Calculated properties

Q: What does CCSD(T)//ωB97X-D3(BJ) give for the gas-phase ligand exchange InH(CH3)2 + SiH4 → InH2(CH3) + SiH3CH3 (remark: not checked against measurements; its basis overbinds saddles with such heavy atoms, so the barrier is probably too low)?
A: The Δ‡H at 298 K (singlet PES, referenced to separated reactants) is 121.0 kJ mol⁻¹.

Q: What does PW6B95-D3(BJ)//ωB97X-D3(BJ) give for the gas-phase protolysis Nb(CH3)3Cl2 + HI → Nb(CH3)2Cl2I + CH4 (remark: the same calculation in ωB97M-V missed its lab check on activation energies)?
A: The Δ‡H at 298 K (singlet PES, referenced to separated reactants) is 29.5 kJ mol⁻¹.

Task: estimate the r²SCAN-D4//ωB97X-D3(BJ) result for the gas-phase silylation MoO2(acac)2 + SiHCl3 → MoO2(SiCl3)(acac) + Hacac (Hacac: acetylacetone (enol), acac: acetylacetonate) (remark: not checked against measurements; a far lower saddle may exist).
Answer: Δ‡H at 298 K (singlet PES, referenced to separated reactants) 181.0 kJ mol⁻¹

Q: What does ωB97M-V//ωB97X-D3(BJ) give for SnCl4 + HN(CH3)2 → Sn(N(CH3)2)Cl3 + HCl (protonolysis, gas phase) (remark: this method missed its lab check on activation energies; the saddle lies below the separated products)?
A: The Δ‡H at 298 K (singlet PES, referenced to separated reactants) is 35.2 kJ mol⁻¹.

Task: estimate the PW6B95-D3(BJ)//ωB97X-D3(BJ) result for the gas-phase abstraction Ta(N(CH3)2)5 + H → Ta(CH3NCH2)(N(CH3)2)4 + H2 (remark: the same calculation in ωB97M-V missed its lab check on activation energies).
Answer: enthalpy barrier at 298 K with respect to the free reactants on the doublet potential energy surface -1.4 kJ mol⁻¹

Task: estimate the r²SCAN-D4//ωB97X-D3(BJ) result for the gas-phase abstraction Rh(Me-amd)(CO)2 + Cl → Rh(CH3NC(CH2)NCH3)(CO)2 + HCl (Me-amd: N,N'-dimethylacetamidinate) (remark: the same calculation in ωB97M-V missed its lab check on activation energies; the saddle lies below the separated products).
Answer: enthalpy barrier at 298 K with respect to the free reactants on the doublet potential energy surface -65.6 kJ mol⁻¹

Q: What does r²SCAN-D4//ωB97X-D3(BJ) give for the gas-phase ligand exchange Co(acac)2 + Si2H6 → CoH(acac) + CH3C(O)CHC(CH3)OSiH2SiH3 (acac: acetylacetonate) (remark: not checked against measurements; the saddle lies below the separated products)?
A: The enthalpy change from separated reactants to the quartet-path TS at 298 K is 68.3 kJ mol⁻¹.

Q: What does r²SCAN-D4//ωB97X-D3(BJ) give for the homogeneous gas-phase protolytic reaction between SiH2I2 and H2O2 producing SiHI2OOH and H2 (remark: the same calculation in ωB97M-V missed its lab check on activation energies)?
A: The Δ‡H at 298 K (singlet PES, referenced to separated reactants) is 110.0 kJ mol⁻¹.

Q: What does ωB97M-V//ωB97X-D3(BJ) give for the homogeneous gas-phase protolytic reaction between GeHF3 and HF producing GeF4 and H2 (remark: this method missed its lab check on activation energies)?
A: The Δ‡H at 298 K (singlet PES, referenced to separated reactants) is 151.8 kJ mol⁻¹.

Q: What does ωB97M-V//ωB97X-D3(BJ) give for the gas-phase protolysis Sc(Me-amd)Cp2 + N2H4 → Sc(NH2NH)Cp2 + HMe-amd (HMe-amd: N,N'-dimethylacetamidine, Me-amd: N,N'-dimethylacetamidinate) (remark: this method missed its lab check on activation energies; the saddle lies below the separated products)?
A: The Δ‡H at 298 K (singlet PES, referenced to separated reactants) is -10.9 kJ mol⁻¹.

Q: What does ωB97M-V//ωB97X-D3(BJ) give for the gas-phase addition MoO2Cl2 + SiH3N(CH3)2 → MoO(N(CH3)2)(SiH3O)Cl2 (remark: not checked against measurements)?
A: The Δ‡H at 298 K (singlet PES, referenced to separated reactants) is 12.0 kJ mol⁻¹.

Task: estimate the ωB97M-V//ωB97X-D3(BJ) result for the homogeneous gas-phase step Ir(Me-amd)(CO)2 + CH3 ⟶ Ir(CH3NC(CH3)NCH2)(CO)2 + CH4, with Me-amd = N,N'-dimethylacetamidinate (Me-amd: N,N'-dimethylacetamidinate) (remark: this method missed its lab check on activation energies).
Answer: enthalpy barrier at 298 K with respect to the free reactants on the doublet potential energy surface 32.6 kJ mol⁻¹